When Ni<sub>2</sub>ZnSi<sub>2</sub> (P-3m1, No. 164) is calculated with r²SCAN, the D(E<sub>F</sub>) is 0.22 per eV per atom.

When Ca<sub>4</sub>CrN<sub>4</sub> (P-1, No. 2) is calculated with r²SCAN, the conduction-band effective mass at 30° from [1−1−1] is 0.64 m_e, the m<sub>e</sub>* at 29° from the (010) plane normal is 1.2 m_e and the conduction-band effective mass at 4° from [101] is 3.4 m_e.

When Zr<sub>2</sub>V<sub>2</sub>C<sub>3</sub> (C2/m, No. 12) is calculated with r²SCAN, the bulk elastic modulus is 209 GPa.

We ran r²SCAN+rVV10 on C<sub>15</sub>H<sub>15</sub>ClF<sub>3</sub>NO<sub>3</sub>S (P-1, No. 2) and found that its E<sub>f</sub> is -0.37 eV atom⁻¹.